Calculated properties

Al1 Co3 Pt2, film, in (110) orientation,, about 8 Å thick ({110} on the underlying tetragonal axes) | SOGGA | density of states within about 0.2 eV of the Fermi level: 1.349 states/eV per atom | spin polarisation near the Fermi level: -57.28 % | largest spin moment on one atom: 2.010 μB
Au1 Ti4 Zn1 [P4/mmm], Zr-for-Ti substitution (next to 8 Ti and 4 Zn), 1 in 16 | HSE | substitution energy: 0.19 eV